B3LYP-D4/C-PCM with no outer waters predicts that ScCl(H2O)7²⁺ (aq) (square antiprismatic, spin multiplicity 1) has an internuclear distance of the Sc–Cl bond of 2.548 Å, a r_min(Sc–O_water) of 2.230 Å and a longest Sc–O(aqua) distance of 2.291 Å.